Calculated properties

- orthorhombic Zn<sub>8</sub>SeTe<sub>7</sub> in Pmm2, +3.6% shear strain between [100] and [001]: BEEF-vdW computed minimum direct band gap 0.962 eV
- monoclinic AlWO<sub>4</sub> in C2/m, +3% biaxial strain in the (100) plane: DD-r²SCANH computed minimum direct band gap 2.688 eV
- HgPtF6 (mercury platinum fluoride) in R-3: r²SCAN-L computed minimum direct band gap 2.057 eV
- CrF6 in R-3, +1.5% biaxial strain in the (11-20) plane: LDA computed minimum direct band gap 1.954 eV
- C5H9I4Hg2NO2 in P1: HSE06+D3 computed minimum direct band gap 3.640 eV
- triclinic C<sub>20</sub>H<sub>13</sub>Br<sub>2</sub>N in P-1: HSE06+D3 computed minimum direct band gap 3.874 eV
- tetragonal NbLi<sub>3</sub>O<sub>4</sub> in I4/mmm: evGW@r²SCAN computed minimum direct band gap 3.491 eV
- trigonal Yb<sub>2</sub>O<sub>2</sub>S in P-3m1: r²SCAN+rVV10 (remark: 4f levels left out) computed minimum direct band gap 3.581 eV
- double perovskite TaLa<sub>2</sub>LiO<sub>6</sub>: revPBE0 (remark: doubtful: the step to a band edge, which was taken from another method's bands, may not hold here) computed minimum direct band gap 6.534 eV
- triclinic C<sub>3</sub>H<sub>5</sub>N<sub>9</sub> in P-1: HSE06+D3(BJ) computed minimum direct band gap 4.719 eV
- tetragonal HgZnCuBSe<sub>4</sub> in I-4, +1% uniaxial strain along [100]: LC-ωPBE computed minimum direct band gap 5.766 eV
- rhombohedral ScSrBaSbO<sub>6</sub> in R3, on the lattice of BaSrScBiO6: DD-r²SCANH computed minimum direct band gap 6.043 eV
- Cs3SO4F in P-43m: r²SCAN+rVV10 computed minimum direct band gap 5.185 eV
- monoclinic Ti<sub>3</sub>PbO<sub>7</sub> in P2<sub>1</sub>/m, -1% uniaxial strain along [100]: HSE06 computed minimum direct band gap 3.639 eV
- Ga2Al2SbAs3 in P3m1: HISS computed minimum direct band gap 1.046 eV
- trigonal Ge<sub>2</sub>In<sub>2</sub>S<sub>5</sub> in P-3m1: HSE03 computed minimum direct band gap 1.079 eV